DFT results

Compound & Method & Result \\
\hline
WB₂ (0001) covered by NbGa₃ (001) & r2SCAN+rVV10 & work of separation (WoS) 4.58 J/m2; minimum distance across the interface d_min 2.56 Å; ΔΦ (NbGa₃ relative to WB₂) -0.450 eV \\
P-4m2 CdZnTe2(100) [zincblende (110)] on I-42d MgGeP2(110) & r2SCAN+rVV10 & work of separation (WoS) 0.661 J/m2; minimum distance across the interface d_min 2.29 Å; interface dipole -0.237 eV \\